When the reaction O-B(OMe)2* + H2O → O-B(OH)(OMe)* + MeOH (co-reactant's ligand exchange; following O-H* + B(OMe)3 → O-B(OMe)2* + MeOH; the grafted B is bonded to one O of the surface) on α-cristobalite SiO2(101) with 4.9 single silanols per nm² (1.63 nm² cell) is calculated with HSE06-D3(BJ)//r²SCAN+rVV10 with a CCSD(T) cluster correction (remark: r2SCAN+rVV10 missed its lab check on barriers; a higher saddle may lie on the way), the forward barrier from the adsorbed state is 1.02 eV, the saddle-point energy relative to the reactant asymptote is 0.28 eV, the back-reaction barrier from the surface-bound products is 0.68 eV and the largest energy rise from any state to any later state along the reaction coordinate, including product desorption is 1.09 eV. When the reaction SiCl4(g) → SiCl3* + Cl* (dissociative adsorption; the two halves go to neighbouring atoms of two dimers in one row) at whichever two nearby dimer atoms give the lowest path (bare Ge and bare Ge) on unpassivated, adsorbate-free Ge(001) surface, 2×1 (2.56 nm² surface cell) is calculated with rev-vdW-DF2//r²SCAN+rVV10 (remark: r2SCAN+rVV10 missed its lab check on barriers; a lower path may exist), the Ea (relative to the adsorbed state) is 0.39 eV, the ΔETS with reactants at infinite separation as reference is 0.00 eV, the Ea,rev is 1.32 eV and the overall energy barrier (largest rise from any state to a later one) is 0.39 eV. We ran rev-vdW-DF2//r²SCAN+rVV10 on the etch step (*N)2SiF2 + FNO(g) → (*N)SiF3 + *N(NO) (FNO breaking the Si-N back bond; once the site has reacted with 1 HF; the site also has a dative bond to *NH2) on β-Si3N4(0001) surface with 6.0 F atoms and 6.0 NH groups per nm² (1.50 nm² surface cell) (remark: r2SCAN+rVV10 missed its lab check on barriers; a lower path may exist) and found that its forward barrier from the adsorbed state is 0.64 eV, its saddle-point energy relative to the separated-reactant asymptote is 0.36 eV, its energy barrier for the reverse reaction, starting from an intermediate is 0.08 eV and its overall energy barrier (largest rise from any state to a later one) is 0.65 eV.